Computed values

## Ge2BiSbS5 (Cm)
HSE03 results
remark: doubtful: it includes the strain energy of another functional's geometry
energy of mixing from Ge2Sb2S5 and Ge2Bi2S5 in the Cm structure: -0.055 meV/atom